{"compound": "Ag2BaS2 (11-20) surface", "space_group": "P-3m1, no. 164", "system": "8.8-Å-thick slab", "method": "PBEsol", "remark": "doubtful: it includes the strain energy of another functional's geometry", "E_surf [J m⁻²]": 0.46}